With PBE0-D3(BJ)//ωB97X-D3(BJ), we obtain for the electron-induced heterolysis MoO2(OH) → MoO2⁺ + OH⁻ in the gas phase (remark: not checked against measurements) a thermochemical threshold Eth(0 K) of 11.87 eV.
Calculations on the gas-phase ion-pair formation e⁻ + SiCl2(NMe2)2 → SiCl(NMe2)2⁺ + Cl⁻ + e⁻ with B2GP-PLYP-D3(BJ)//ωB97X-D3(BJ) (remark: not checked against measurements) yield a thermochemical threshold Eth(0 K) of 7.07 eV.
With B2GP-PLYP-D3(BJ)//ωB97X-D3(BJ), we obtain for the gas-phase dissociative electron attachment e⁻ + GeH3(OiPr) → GeH2(OiPr) + H⁻ (remark: not checked against measurements) a thermochemical threshold Eth(0 K) of 2.92 eV.
Calculations on the gas-phase dissociative ionization e⁻ + BH(OH)2 → BH(OH)⁺ + OH + 2 e⁻ with PBE0-D3(BJ)//ωB97X-D3(BJ) (remark: not checked against measurements) yield a thermochemical threshold Eth(0 K) of 13.29 eV.
Calculations on the gas-phase dissociative ionization e⁻ + Ru(C4H6) → Ru + 1,3-C4H6⁺ + 2 e⁻ (ligand: butadiene) with PBE0-D3(BJ)//ωB97X-D3(BJ) (remark: not checked against measurements; an atom's spin-orbit lowering may be too small) yield a thermochemical threshold Eth(0 K) of 10.94 eV.
With B2GP-PLYP-D3(BJ)//ωB97X-D3(BJ), we obtain for the polar dissociation of an isolated BrF4 molecule to BrF3⁺ and F⁻ by electron impact (remark: not checked against measurements) a thermochemical threshold Eth(0 K) of 9.76 eV.
With B2GP-PLYP-D3(BJ)//ωB97X-D3(BJ), we obtain for the gas-phase dissociative electron attachment e⁻ + ZrF4(NMe3) → ZrF3(NMe3) + F⁻ (remark: not checked against measurements) a thermochemical threshold Eth(0 K) of 3.44 eV.
With PBE0-D3(BJ)//ωB97X-D3(BJ), we obtain for the gas-phase dissociative ionization e⁻ + WEtF5 → WEtF4⁺ + F + 2 e⁻ (remark: not checked against measurements) a thermochemical threshold Eth(0 K) of 12.33 eV.